Computed values

r2SCAN+rVV10 shifted to the HSE06 gap gives BaBi2O4 (C2/m) a n(0) of 2.17, an ε_inf of 4.69, an optical constant n at 589 nm of 2.25, a Δn (long-wavelength limit) of 0.098, a birefringence at a wavelength of 589 nm of 0.124 and a constringence of 18.